- MoN₁₂WZr₆ in Cm, +1% uniaxial strain along [010]: DFT-r2SCAN (remark: doubtful) hole mass (harmonic mean over directions) 1.582 m_e
- MoS3 in P63: DFT (LDA) hole mass (harmonic mean over directions) 2.932 m_e
- O₃SnSr in Imma: DFT-PBEsol (remark: doubtful) hole mass (harmonic mean over directions) 1.651 m_e
- Br₃La in R3̄, on the lattice of YBr3: DFT (LDA) hole mass (harmonic mean over directions) 1.147 m_e, shear modulus (Hill average) 3.67 GPa, Young's modulus (Hill average) 10.10 GPa, elastic constant C11 29.37 GPa, elastic constant C12 21.33 GPa